Calculations on the (110) surface of In2ZrF6 (space group C2/m) (ending in In over F, from the bulk band edges) with r2SCAN+rVV10 yield an electron affinity of 2.88 eV.
Calculations on the (10-10) surface plane of trigonal CaMg2Bi2 (space group P-3m1, no. 164) (outermost layer a half-occupied layer of Ca, subsurface MgBi) with r2SCAN+rVV10 yield an outer atoms move out from slab middle (Ca) of -0.45 Å.
With HSE06, we obtain for the (20-1) surface plane of monoclinic Rb2Mn3O4 (space group C2/c, no. 15) (outermost layer O, subsurface MnO, from the bulk band edges) an ionization potential of 3.35 eV.
Calculations on the point defect F(O) in monoclinic double perovskite Sr2InNbO6 (4e site, x = 0.26, y = 0.73, z = 0.46, in the growth limit that most favours the defect) with r2SCAN with HSE06 band edges (remark: further charges may be stable) yield a formation energy with Fermi level in mid gap of 0.09 eV.